* hydroxylated (111)-oriented slab of bixbyite In2O3 with 3.4 bridged OH groups per nm², surface In atom (bonded to 5 O, and to N of the adsorbate; 1.6 Å below the adsorbate-free surface's top heavy atom) beside the adsorbed product of the step O-H* + ZrCp(NMe2)3 → O-Zr(C5H5)(NMe2)2* + HNMe2, coverage 0.56 per nm²: HSE06 ΔSCF on r2SCAN+rVV10 geometries (remark: its lab check passed, but had no case like this; its calibration, in a metal, may not carry over; the product may have lower forms) core-level In 3d5/2 binding energy (from the vacuum level of the adsorbate-free surface, calibrated to one measured line) 448.47 eV
* H/AlN(0001), with the reaction site excluded from the H coverage, reaction C2H5* → H* + C2H4(g) (β-hydride elimination; the group's β H atom goes to a surface Al atom that is two bonds from its site) at two neighbouring top atoms (Al-C2H5 and Al-H), H on three top atoms in four, 1.00 nm² cell: rev-vdW-DF2//r2SCAN+rVV10 (remark: not checked against measurements) reaction energy (to the separated products) 1.87 eV, reaction energy (to the adsorbed products, before desorption) 0.90 eV, desorption energy of the gaseous product 0.97 eV